First-principles data

Compound; Theory; Remark; Ed on the upper terrace (hop mechanism) [eV]; Ea for hopping along the step foot [eV]; Energy barrier for an adatom at the upper step edge to hop down to the lower terrace [eV]; Ehrlich–Schwöbel barrier via hopping (saddle-point energy at the step minus that on the terrace) [eV]; Exchange barrier for interlayer transport down the step, measured from the upper-edge site [eV]; Schwoebel barrier for exchange at the step edge (descent saddle less terrace saddle) [eV]
single Ag adatom at a close-packed step on the Cu(100) surface; r2SCAN+rVV10; this method missed its lab check on barriers; 0.436; 0.256; 0.701; 0.339; 0.745; 0.382
Mo/Mo(110), single adatom at a close-packed step with alternating Mo and W edge atoms; RPBE; "the same calculation in r2SCAN+rVV10 missed its lab check on barriers; the added element's arrangement is assumed"; 0.644; 0.708; 1.539; 1.181; 0.790; 0.433